{"formula": "PbTi₃H", "sg": "Pm3̄m", "xc": "GGA-PBEsol", "enthalpy of formation [eV atom⁻¹]": -0.28}
{"formula": "Au₅K", "sg": "P6/mmm", "xc": "r²SCAN", "enthalpy of formation [eV atom⁻¹]": -0.25}
{"formula": "BiLiSe₂", "sg": "P3̄m1", "xc": "r²SCAN", "enthalpy of formation [eV atom⁻¹]": -0.79}
{"formula": "Ru₄MgLiSi₂", "sg": "P4/mmm", "xc": "r²SCAN", "enthalpy of formation [eV atom⁻¹]": -0.34}
{"formula": "LiCa2VN3", "sg": "C2/m", "xc": "r2SCAN+rVV10", "enthalpy of formation [eV atom⁻¹]": -1.24}
{"formula": "IrCa₃O₆", "sg": "R3̄c", "xc": "r²SCAN", "enthalpy of formation [eV atom⁻¹]": -2.33}
{"formula": "MnGaSb2O6", "sg": "P1", "xc": "r2SCAN+rVV10", "enthalpy of formation [eV atom⁻¹]": -1.75}
{"formula": "KLaO2", "sg": "R-3m", "xc": "HSE", "enthalpy of formation [eV atom⁻¹]": -2.69}
{"formula": "V2CN", "sg": "P4/mmm", "xc": "r²SCAN", "enthalpy of formation [eV atom⁻¹]": -0.86}
{"formula": "Pd5TlAs", "sg": "P4/mmm", "xc": "r²SCAN", "enthalpy of formation [eV atom⁻¹]": -0.38}
{"formula": "Cs2Se5", "sg": "P212121", "case": "no spin", "xc": "r2SCAN+rVV10", "enthalpy of formation [eV atom⁻¹]": -0.72}
{"formula": "InTlCl₄", "sg": "P2/c", "xc": "HSEsol", "enthalpy of formation [eV atom⁻¹]": -1.18}
{"formula": "Hg₂AgCsI₆", "sg": "P1", "case": "no spin", "xc": "r2SCAN+rVV10", "enthalpy of formation [eV atom⁻¹]": -0.62}
{"formula": "lanthanum metaborate", "sg": "P6₃", "xc": "r²SCAN", "enthalpy of formation [eV atom⁻¹]": -2.85}
{"formula": "CdLu₂O₄", "sg": "Fd3̄m", "xc": "r2SCANh", "enthalpy of formation [eV atom⁻¹]": -3.08}
{"formula": "MnNiO₃", "sg": "P3̄1c", "xc": "r2SCAN+U", "enthalpy of formation [eV atom⁻¹]": -1.62}
{"formula": "Mg₃Li₂K₂H₁₀", "sg": "I4/mmm", "xc": "GGA-PBEsol", "enthalpy of formation [eV atom⁻¹]": -0.31}
{"formula": "BiYRa₂O₆", "sg": "Fm3̄m", "xc": "r²SCAN", "enthalpy of formation [eV atom⁻¹]": -2.62}
{"formula": "NiTi2N3", "sg": "P-3m1", "xc": "r2SCAN+rVV10", "enthalpy of formation [eV atom⁻¹]": -1.29}
{"formula": "MnNaRb₂Cl₆", "sg": "P2₁/c", "xc": "r2SCAN+U", "enthalpy of formation [eV atom⁻¹]": -1.85}
{"formula": "MgSrH₄", "sg": "Cmc2₁", "xc": "r2SCANh", "enthalpy of formation [eV atom⁻¹]": -0.50}
{"formula": "rorisite (CaClF)", "sg": "P4/nmm", "xc": "r2SCANh", "enthalpy of formation [eV atom⁻¹]": -3.55}
{"formula": "AlBePt₂", "sg": "P4/mmm", "xc": "r²SCAN", "enthalpy of formation [eV atom⁻¹]": -0.88}
{"formula": "Cr₂SrO₄", "sg": "Cmcm", "xc": "r2SCAN+U", "enthalpy of formation [eV atom⁻¹]": -2.55}
{"formula": "VNbGdN₄", "sg": "Amm2", "xc": "r²SCAN", "enthalpy of formation [eV atom⁻¹]": -1.30}
{"formula": "Cm₂O₂(CN₂)", "sg": "P3̄m1", "xc": "r²SCAN", "enthalpy of formation [eV atom⁻¹]": -2.18}
{"formula": "VFeCoO₅", "sg": "C2/c", "xc": "r2SCAN+U", "enthalpy of formation [eV atom⁻¹]": -1.88}
{"formula": "MnRbCl₄", "sg": "R3̄", "xc": "r²SCAN", "enthalpy of formation [eV atom⁻¹]": -1.69}
{"formula": "Ba₂IBrF₂", "sg": "P4/nmm", "xc": "r²SCAN", "enthalpy of formation [eV atom⁻¹]": -3.31}
{"formula": "BeCoLiH₆", "sg": "F4̄3m", "xc": "r²SCAN", "enthalpy of formation [eV atom⁻¹]": -0.07}
{"formula": "ZnLi₄O₃", "sg": "Cm", "xc": "r2SCANh", "enthalpy of formation [eV atom⁻¹]": -1.88}
{"formula": "TcVBr₂Cl₄", "sg": "C2", "xc": "r²SCAN", "enthalpy of formation [eV atom⁻¹]": -1.17}